Calculated properties

At the r²SCAN+rVV10 level, CaPbSnTe3 (Imm2) shows a shear modulus of 26 GPa and a Young's modulus of 66 GPa.